DFT results

According to revPBE, SnGeSb₄Te₈ in P2/m, monoclinic has a calculated band gap of 0.00 eV.
According to revTPSS, NiAs-type PtSb (+2% biaxial strain in the (11-20) plane) has a calculated band gap of 0.00 eV. In experiments on unstrained PtSb (B8_1, P63/mmc), the band gap is 0 eV (a metal, no gap).
At the HSE06@PBE level, HfZr₃O₈ in P-4m2, tetragonal shows a calculated band gap of 6.17 eV.
According to DFT (PBEsol), Sr₂ZrSnO₆ in Pmm2, orthorhombic has a calculated band gap of 2.08 eV.
According to PBE0, Sb2SSeTe in R3m (-2.25% biaxial strain in the (0001) plane) (remark: doubtful: the step to a band edge, which was taken from another method's bands, may not hold here) has a calculated band gap of 0.95 eV.
At the DFT (PBE) level, NiCu in I41/amd (+2.25% biaxial strain in the (001) plane) shows a calculated band gap of 0.00 eV.
At the DFT (PBE) level, HgMnTe₂ in P-4m2, tetragonal (-0.75% biaxial strain in the (001) plane) shows a calculated band gap of 0.69 eV.
At the DFT (PBEsol) level, Ca₂ZnO₃ in Immm, orthorhombic shows a calculated band gap of 2.68 eV.